DFT results

Formula & Space group & Case & Theory & Remark & Mean atomic volume [Å³ per atom] \\
\hline
W₂NbTaO₈ & No. 35 & +1% (010) biaxial strain & DFT-PBEsol & doubtful: the cells may differ in a second way, such as a distortion that only some of them made, so their differences needn't come from the stated change & 11.5 \\